barium zinc pyrophosphate in P-1, No. 2 / HSE06 hybrid DFT / electronic permittivity: 2.76 / refractive index: 1.66 / birefringence: 0.046 / reflectance below the gap: 0.062 / electronic polarisability: 12.7 Å³ per formula unit
delafossite silver aluminum oxide in R-3m, No. 166, at T = 300 K / r2SCAN meta-GGA / lattice thermal conductivity: 43 W/(m K) / isotopically pure lattice thermal conductivity: 44 W/(m K) / lattice thermal conductivity in 100 nm grains: 27 W/(m K) / lattice thermal diffusivity: 16 mm²/s / isochoric heat capacity: 2.76 MJ/(m³ K) / heat capacity weighted anharmonic linewidth percent of frequency: 0.87
Sr3B2Se6 in C2/c, at 600 K / r²SCAN+rVV10 / median free path (heat carriers): 8.0 nm / median speed (heat carriers): 2.1 km/s / median lifetime (heat carriers): 3.6 ps
orthorhombic perovskite sodium tantalum oxide in Pnma, No. 62, holes / r²SCAN with spin–orbit coupling / Seebeck coefficient at 300 K (doping 1e+18 per cm³): 815 μV/K / Seebeck coefficient at 300 K (doping 1e+19 per cm³): 617 μV/K / Seebeck coefficient at 300 K (doping 1e+20 per cm³): 420 μV/K / Seebeck coefficient at 300 K (doping 1e+21 per cm³): 227 μV/K
SnO in Pmn21 / r2SCAN meta-GGA / Frohlich coupling (hole): 1.2 / Frohlich coupling (electron): 0.72
perovskite SrVO3, Sr 3d5/2 level / r²SCAN+U / binding energy from the Fermi level: 133.04 eV
BaSrCoF6 in P-31c, No. 163 / r²SCAN+U / net magnetic moment: 0.33 μB per atom
α-yttrium pyrosilicate / r2SCAN meta-GGA / strongest Raman line: 384 cm-1 / strongest Raman line percent of area: 6 / strongest Raman line efficiency: 9.7 ×10⁻⁹ per cm per sr / total Raman efficiency: 160 ×10⁻⁹ per cm per sr / mean electronic permittivity: 3.29